r2SCAN meta-GGA gives Ba2TbReO6 (space group Fm-3m) a net moment without 4f moments of 0.00 μB per formula unit.
r2SCAN meta-GGA predicts that Ta₃WMn₂ (space group P4/mmm, No. 123) has an electrons per atom (filled shells, Ta 5d) of 4.0, a band centre from the Fermi level (filled shells, Ta 5d) of -2.62 eV, an electrons per atom (filled shells, W 5d) of 5.0, a band centre from the Fermi level (filled shells, W 5d) of -2.39 eV, an electrons per atom (filled shells, Mn 3d) of 5.9 and a band centre from the Fermi level (filled shells, Mn 3d) of -1.80 eV.